Simulation summary

- Si3Ge(110) [diamond structure (100)]/Sr3Ti2O7(001) interface: r2SCAN+rVV10 interface separation energy 1.46 J/m2, closest atomic contact across the interface 1.68 Å, interface dipole potential step ΔV 3.52 eV
- TcP3(100)/ZnO(10-10) interface: r2SCAN+rVV10 interface separation energy 1.52 J/m2, closest atomic contact across the interface 1.70 Å, interface dipole potential step ΔV 0.58 eV
- TaN(10-10) [P-6m2]/monoclinic Ga2O3(100) interface: r2SCAN+rVV10 (remark: this method failed a lab check: work of separation) interface separation energy 2.42 J/m2
- a-B2Ba2O5/GaN interface: dielectric-dependent PBE0 (remark: a learned potential made the glass) calculated insulator band gap 5.953 eV
- Y3Si5 contact to Ga2AsSb(001): r2SCAN with HSE06 band edges (remark: this method failed a lab check: a barrier's change between two contacts on one III–V crystal; this method failed a lab check: a barrier's change between two nitrides or other such compounds on Si or Ge) electron Schottky barrier -0.24 eV, hole Schottky barrier 0.65 eV
- F-43m CuI(110) on P2/c ScTaO4(110): r2SCAN+rVV10 with HSE06 band edges valence band offset ΔEv (positive if lower in ScTaO4) 3.11 eV, conduction band offset ΔEc (positive if lower in ScTaO4) -0.13 eV
- Ni(001) bonded to corundum-type Al2O3(0001): r2SCAN+rVV10 with HSE06 band edges electron Schottky barrier 4.67 eV [experiment: Ni on Al2O3: Schottky barrier for electrons 3.5 eV (approximate, MOCVD film on GaN, reverse bias -1 V, thermal I-V activation energy)]
- RuAl(110) on Ta3N5(011) (pseudobrookite structure): r2SCAN+rVV10 interlayer distance at the interface 1.11 Å